DFT results

HSE06 hybrid DFT run on C9H20LiN3O2S (No. 2) finished: calculated min. direct gap = 5.23 eV, calculated band gap including spin-orbit coupling = 5.20 eV